Calculated properties

Crystal & Space group & System & Method & Result \\
\hline
Ge$_4$Pb$_3$Si & No. 160 & lattice fixed to that of Sn$_3$SiGe$_4$ & r2SCAN+SOC & N(E) within ~0.2 eV of E$_F$ 0.221 states/eV per atom \\
HgLaSi & No. 194 & - & PET-OMat-S (machine-learned potential) & elastic constant C$_{44}$ 51.91 GPa; ν (Hill average) 0.242; longitudinal sound speed in the polycrystalline material 4.013 km/s; polycrystalline shear wave velocity 2.340 km/s; θ$_D$ from elastic constants 264.4 K \\
anhydrous cadmium sulfate & No. 63 & lattice fixed to that of CaSO$_4$ & MN15 & theoretical min. direct gap 7.470 eV \\
Ni$_5$Ta & No. 189 & [0001] axis strained by -4.5%, remaining dimensions unchanged & OFR2 & N(E) within ~0.2 eV of E$_F$ 0.708 states/eV per atom; E(ε) − E(0) 32.95 meV/atom; uniaxial stress σ (positive in tension) -21.07 GPa \\